When Cd<sub>Bi</sub> in MnBiNbO<sub>5</sub> (P1) (on 1 of 4 sublattice sites) is calculated with hybrid DFT (HSE06), the calculated largest energy gap near the Fermi level is 2.612 eV, the calculated energy of the lowest unoccupied state relative to the highest occupied state is 2.612 eV, the total spin moment per cell is 1 μ_B and the largest on-site spin moment is 4.372 μ_B.
We ran hybrid DFT (HSE06) on a VHf<sub>3</sub>NbC<sub>5</sub>(010) slab (Imm2) (9.0 Å thick film) and found that its calculated band gap is 0.00 eV.
When Ga<sub>Fe</sub> in B2 FeSi (on 1 of 16 sublattice sites) is calculated with PBEsol+DMFT, the maximum PM-phase persistent d-shell moment is 0.208 μ_B and the instantaneous d-shell moment (maximum over sites) is 1.599 μ_B.
We ran r2SCAN+SOC on a ScAgSe<sub>2</sub>(001) slab (P2<sub>1</sub>2<sub>1</sub>2<sub>1</sub>) (13.1 Å thick film) and found that its surface formation energy is 0.47 J/m^2.
We ran optB86b-vdW on Ge<sub>Al</sub> in TaPt<sub>6</sub>Al (P4/mmm) (on 1 of 4 sublattice sites) and found that its D(E) averaged from about 0.4 eV below to about 0.4 eV above E<sub>F</sub> is 0.401 states/eV per atom.
When V<sub>Y</sub><sup>×</sup> in Y<sub>3</sub>AgIn<sub>5</sub> (P31m) (27-atom supercell, elemental reference states) is calculated with hybrid DFT (HSE06) (remark: doubtful: it includes the strain energy of another functional's geometry), the energy of formation is 2.49 eV.
When ordered Pd<sub>4</sub>Te<sub>0.5</sub>S<sub>0.5</sub> (P-4) is calculated with DFT (r2SCAN), the crystal density is 10.47 g cm⁻³, the mean nearest-neighbor separation is 2.429 Å, the lattice parameter a is 5.293 Å, the unit-cell edge length c is 5.721 Å, the mean nearest-neighbour (NN) distance of sulfur for a coordination number of 8 is 2.416 Å and the mean nearest-neighbour (NN) distance of tellurium for a coordination number of 8 is 2.593 Å.
We ran mBEEF on Ba3La3YO9 (R3) and found that its electron effective mass is 0.73 mₑ.
We ran PET-OMat-S (machine-learned potential) on Co<sub>Pd</sub> in Nb<sub>2</sub>MnPd (P4/mmm) (on 1 of 8 sublattice sites) and found that its energy of substitution is 0.98 eV.
We ran DFT-PBEsol on Sc6FeRu8Sn3 (Cm) (middle pair) (remark: doubtful: the reference from which the result counts may be unsound) and found that its defect–defect interaction energy (negative if attractive) is -0.014 eV.
When Ba<sub>2</sub>Mg<sub>3</sub>Pt<sub>2</sub> (C2/m) is calculated with DFT (r2SCAN), the average volume per atom is 26.5 A^3/atom.
We ran DFT (r2SCAN) on the (110) surface of Fe2Pd8Au (C2/m) (11.2 Å film) and found that its D(E) averaged from about 0.2 eV below to about 0.2 eV above E<sub>F</sub> is 0.572 states/eV per atom, its degree of spin polarisation around E<sub>F</sub> is -53.27 % and its largest on-site spin moment is 3.608 μ_B.
When the (100) surface of La2AgGa2 (P4/mbm) (10.6 Å film) is calculated with DFT-PBEsol, the workfunction is 3.10 eV.
When Ni<sub>2</sub>CuAl<sub>4</sub> (R3m) is calculated with EAM (force field) (remark: doubtful: it relaxed to a cell whose proportions differ from the given one's by over 8%), the bulk modulus B<sub>0</sub> is 83 GPa.
We ran r2SCAN+D3(BJ) on a V<sub>3</sub>C(100) slab (Pmmn) (10.4 Å thick film) and found that its surface formation energy is 3.37 J/m^2.
When a Sc<sub>5</sub>AsSe<sub>4</sub>(100) slab (Immm) (3.8 Å thick film) is calculated with DFT-PBEsol (remark: doubtful: the cell's symmetry or starting geometry may have kept it from a lower structure), the distance between the top and bottom atomic planes of the slab is 2.434 Å.